Computed values

[r2SCAN+rVV10] TaMoCo5Pt (P4/mmm, No. 123): calculated band gap = 0.0 eV
[r2SCAN] La10Ag8ZnCu (I4/mmm, No. 139): lattice constant a = 5.365 Å, lattice constant c = 37.90 Å, density = 7.246 g/cm³, mean distance to the nearest neighbour = 3.271 Å
[PBEsol] K2AgAuSe2 (C2/m, No. 12): calculated band gap = 1.7 eV
[PET-OMat-S+D3(BJ) (machine-learned potential)] TlInCl6 (C2, No. 5), (001) biaxial strain, ε = -3.6%: volume = 26 Å³/atom
[PBEsol] Sn3Te2Se (R32, No. 155): volume = 29 Å³/atom
[MACE-MPA-0 (machine-learned potential)] TiMoNbO6 (P-31c, No. 163) (remark: not the ground state): elastic constant C44 = 88.72 GPa, Poisson's ratio (Hill average) = 0.316, longitudinal speed of sound in a polycrystal = 7.224 km/s, transverse speed of sound in a polycrystal = 3.746 km/s, elastic Debye temperature = 546.1 K
[rev-vdW-DF2] HfSnPt2Se8 (C2/m): density of states within about 0.4 eV of the Fermi level = 0.243 states/eV per atom
[HSE06] BaRh2O6 (P-31m, No. 162): calculated band gap = 0.0 eV
[SevenNet-0 (machine-learned potential)] CaZn2O3 (Immm, No. 71), at the lattice parameters of SrZn2O3: shear modulus (Hill average) = 25.36 GPa, Young's modulus (Hill average) = 69.51 GPa, Poisson's ratio (Hill average) = 0.370, longitudinal speed of sound in a polycrystal = 5.094 km/s, transverse speed of sound in a polycrystal = 2.311 km/s, elastic Debye temperature = 332.0 K
[r2SCAN] Ta4OsFe3 (P4/mmm): volume = 15 Å³/atom
[rVV10] C4H3N3 (Pc, No. 7), +1.5% strain applied along the [001] axis (remark: doubtful): hole mass (harmonic mean over directions) = 4.995 m_e
[PBEsol] Hf3CoNi2Si3 (P3m1): density of states within about 0.2 eV of the Fermi level = 0.581 states/eV per atom